Computed values

gas-phase dissociative ionization e⁻ + SiMe2(NC4H8) → SiMe(NC4H8)⁺ + CH3 + 2 e⁻, ligand: pyrrolidino / r²SCAN-D4//ωB97X-D3(BJ) (remark: not checked against measurements) / thermochemical threshold at 0 K 9.27 eV